Calculated properties

GaN (P63mc) with Mg on 6.25% of the Ga sites (2.7×10²¹ cm⁻³), periodic array of neutral dopants, at the undoped r2SCAN lattice, no spin-orbit coupling by r2SCAN (remark: not checked against measurements) -> Fermi energy measured down from the top of the valence band in the dopant-free host with as many holes and a uniform neutralizing background 0.266 eV
heavily doped Si (Fd-3m) with Al substituting for 0.781% of the host atoms (3.9×10²⁰ cm⁻³), periodically repeated neutral dopants, lattice constants fixed at the undoped r2SCAN values, no SOC by TASK on r²SCAN geometries (remark: not checked against measurements) -> rigid-band EV − EF of the undoped host at the same hole density 0.187 eV, Fermi-level density of states N(EF) for the same number of holes in rigid host bands 3.2e+21 per eV per cm³
Si3Ge in the P-4m2 structure with 2.08% substitution of Ge by In (2.5×10²⁰ cm⁻³), atomically ordered alloy, neutral dopants on a regular lattice, r2SCAN cell of the dopant-free crystal, SOC off by TASK on r²SCAN geometries (remark: not checked against measurements) -> rigid-band EV − EF of the undoped host at the same hole density 0.164 eV, Fermi-level density of states N(EF) for the same number of holes in rigid host bands 2.6e+21 per eV per cm³
SiGe (F-43m) with In on 3.12% of the Ge sites (7.3×10²⁰ cm⁻³), ordered alloy, periodic array of neutral dopants, at the undoped r2SCAN lattice, no spin-orbit coupling by r2SCAN (remark: not checked against measurements) -> Fermi energy measured down from the top of the valence band in the dopant-free host with as many holes and a uniform neutralizing background 0.295 eV
heavily doped Ge (Fd-3m) with B substituting for 0.463% of the host atoms (2.0×10²⁰ cm⁻³), neutral dopants on a regular lattice, r2SCAN cell of the dopant-free crystal, SOC off, L valley used for the CBM by TASK on r²SCAN geometries (remark: not checked against measurements) -> VBM position above EF 0.168 eV, depth of the Fermi level below the CBM 0.941 eV
Nb-doped 2H-MoS2 (P63/mmc, 12.5% of Mo sites substituted, 2.3×10²¹ cm⁻³), ordered uncharged dopants in a bulk layered crystal, r2SCAN+rVV10-optimized lattice of the undoped material, spin-orbit effects ignored by TASK on r²SCAN+rVV10 geometries (remark: not checked against measurements) -> Fermi energy measured down from the top of the valence band in the dopant-free host with as many holes and a uniform neutralizing background 0.735 eV
Cd-substituted GaN (P63mc, Ga-site dopant fraction 2.08%, dopant density 9.2×10²⁰ cm⁻³), periodically repeated neutral dopants, lattice constants fixed at the undoped r2SCAN values, no SOC by r2SCAN (remark: not checked against measurements) -> VBM position above EF 0.080 eV, depth of the Fermi level below the CBM 2.325 eV
SiGe (space group F-43m) doped with 2.2×10²⁰ cm⁻³ In occupying 0.926% of the Si sublattice, atomically ordered alloy, neutral dopants on a regular lattice, r2SCAN cell of the dopant-free crystal, SOC off by TASK on r²SCAN geometries (remark: not checked against measurements) -> Fermi energy measured down from the top of the valence band in the dopant-free host with as many holes and a uniform neutralizing background 0.153 eV
Si (Fd-3m) with In on 1.85% of the Si sites (9.2×10²⁰ cm⁻³), periodic array of neutral dopants, at the undoped r2SCAN lattice, no spin-orbit coupling by r2SCAN (remark: not checked against measurements; the Fermi level is uncertain) -> VBM position above EF 0.294 eV, depth of the Fermi level below the CBM 0.829 eV
Ge (Fd-3m) with Al on 3.12% of the Ge sites (1.4×10²¹ cm⁻³), periodic array of neutral dopants, at the undoped r2SCAN lattice, no spin-orbit coupling, conduction band edge taken at L by r2SCAN (remark: not checked against measurements) -> VBM position above EF 0.471 eV, depth of the Fermi level below the CBM 0.925 eV
2H-phase MoTe2 (P63/mmc) with 3.12% Ta-for-Mo substitution (dopant concentration 4.1×10²⁰ cm⁻³), ordered uncharged dopants in a bulk layered crystal, r2SCAN+rVV10-optimized lattice of the undoped material, spin-orbit effects ignored by r²SCAN on r²SCAN+rVV10 geometries (remark: not checked against measurements) -> rigid-band EV − EF of the undoped host at the same hole density 0.121 eV, Fermi-level density of states N(EF) for the same number of holes in rigid host bands 7.3e+21 per eV per cm³
GaAs (space group F-43m) doped with 6.9×10²⁰ cm⁻³ Cd occupying 3.12% of the Ga sublattice, periodically repeated neutral dopants, lattice constants fixed at the undoped r2SCAN values, no SOC by r2SCAN (remark: not checked against measurements) -> Fermi energy measured down from the top of the valence band in the dopant-free host with as many holes and a uniform neutralizing background 0.224 eV
SiGe (space group F-43m) doped with 8.7×10²⁰ cm⁻³ Ga occupying 3.7% of the Ge sublattice, atomically ordered alloy, neutral dopants on a regular lattice, r2SCAN cell of the dopant-free crystal, SOC off by r2SCAN (remark: not checked against measurements) -> VBM position above EF 0.327 eV, depth of the Fermi level below the CBM 1.036 eV
4H-SiC:B (P63mc, 0.781% of Si sites, [B] = 3.8×10²⁰ cm⁻³), neutral dopant in a periodic supercell, hexagonal site with 4 C neighbors, undoped r2SCAN lattice parameters, 3m site symmetry, without SOC by LAK on r²SCAN geometries (remark: not checked against measurements; another form is close in energy, and other methods may prefer it) -> Fermi energy measured down from the top of the valence band in the dopant-free host with as many holes and a uniform neutralizing background 0.087 eV
SiGe (space group F-43m) doped with 7.3×10²⁰ cm⁻³ Al occupying 3.12% of the Si sublattice, atomically ordered alloy, neutral dopants on a regular lattice, r2SCAN cell of the dopant-free crystal, SOC off by LAK on r²SCAN geometries (remark: not checked against measurements) -> rigid-band EV − EF of the undoped host at the same hole density 0.289 eV, Fermi-level density of states N(EF) for the same number of holes in rigid host bands 4.1e+21 per eV per cm³
InAs (F-43m) with C on 6.25% of the As sites (1.1×10²¹ cm⁻³), periodic array of neutral dopants, at the undoped r2SCAN+rVV10 lattice, no spin-orbit coupling by r2SCAN (remark: not checked against measurements; the doped cell's gap is inverted) -> VBM position above EF 0.264 eV, depth of the Fermi level below the CBM 0.247 eV